DFT results

polar orthorhombic (Pca21) Hf0.5Zr0.5O2 with Y on 12.5% of the cation sites and F on 6.25% of the anion sites, stress-free, one quasi-random Hf14Zr14Y4O60F4 cell, single domain, axis 1 the long one and 3 along the polarization as counted from fluorite by r²SCAN+rVV10 => clamped-ion piezoelectric constant e33 0.55 C/m², internal-strain part of the piezoelectric constant e33 -1.91 C/m², clamped-ion elastic constant C33 417 GPa
product-complex minimum on the gas-phase potential energy surface for the protolysis HfH₃(CH₃O) + H₂ → HfH₄ + CH₃OH, 2S+1 = 1 by r²SCAN-D4//ωB97X-D3(BJ) (remark: not checked against measurements) => enthalpy at 298 K relative to the separated reactants 145.5 kJ/mol